DFT results

crystal, case, theory, EA [eV]
In3Ga3Se4Te2, isolated sheet, GGA-PBE, 4.30